First-principles data

[PBE0@PBE] Ta₂O₅(010) (Cmmm), 6.6 Å thick layer: electron affinity χ = 2.84 eV; vs measured: Ta2O5 (phase not stated): electron affinity 3.3 eV